Computed values

product complex of the gas-phase ligand exchange Ru(acac)2(CO)2 + BH3 → RuH(acac)(CO)2 + BH2OC(CH3)(CHC(CH3)(O)), singlet; acac: acetylacetonate by ωB97X-V → Ru-H distance (additional bond between the two reactants) 1.93 Å, Ru-H Mayer bond order (additional bond between the two reactants) 0.18, total Hirshfeld charge on the first reactant's atoms 0.16 e